Calculated properties

[HSE06 on r2SCAN+rVV10 geometries] Y-doped layered hexagonal AlN (8.33% of cation sites, layers held flat), lattice-matched in plane to wurtzite (0001), biaxially strained by -2%, one SQS supercell (Al₄₄Y₄N₄₈) (remark: not checked against measurements): highest filled level relative to the wurtzite film's (aligned at the anions) = 1.13 eV, lowest empty level relative to the wurtzite film's (aligned at the anions) = -0.01 eV
[HSE06 on r2SCAN+rVV10 geometries] layered hexagonal AlN kept flat, O substituting on 6.25% of the anion sites, with vacancies on 2.08% of the cation sites compensating, clamped to the wurtzite phase's (0001) plane at -2% biaxial strain, Al47N45O3 cell (remark: not checked against measurements): highest filled level relative to the wurtzite film's (aligned at the anions) = 0.56 eV, lowest empty level relative to the wurtzite film's (aligned at the anions) = 0.75 eV